formula, space group, case, method, remark, ρ0 [μΩ·cm], residual resistivity per unit defect concentration [μΩ cm per % of sites]
Ir (iridium), "Fm-3m, No. 225", "V randomly substituted for Ir, c = 2.9/100 per lattice site, no phonons, direction-averaged", PBEsol + Kubo-Greenwood, "spin-orbit coupling, which is left out, would probably raise it", 6.4, 2.2
Ru (ruthenium metal), "P63/mmc, No. 194", "randomly distributed substitutional Mo on Ru sites, c = 12.0/100 per lattice site, no phonons, direction-averaged", LDA + Kubo-Greenwood on PBEsol geometries, -, 14.8, 1.2